Simulation summary

We ran DFT-PBEsol on Zn4Te3Se in P-43m and found that its energy of formation is -0.5 eV/atom. When TiZr3N4 in Pmmm is calculated with PET-MAD-S 1.6 (machine-learned potential), the energy of formation is -1.9 eV/atom. We ran DFT (LDA) on KLaTi2O6 in P4/mmm (remark: doubtful: it includes the strain energy of another functional's geometry) and found that its energy of formation is -3.4 eV/atom. When PtNiSi2 in Pmn21 is calculated with MACE-MPA-0 (machine-learned potential), the energy of formation is -0.6 eV/atom. When CuRh2 in I4/mmm is calculated with DFT-HSE06, the energy of formation is 0.1 eV/atom. When ScGaAl2N4 in P3m1 is calculated with MACE-MPA-0 (machine-learned potential), the energy of formation is -1.2 eV/atom. When CuHg2ScTe4 in Cm is calculated with DFT-HSE06, the energy of formation is -0.5 eV/atom. When Ti2CoPtNi2Zn2 in C222 is calculated with DFT-HSE06, the energy of formation is -0.5 eV/atom.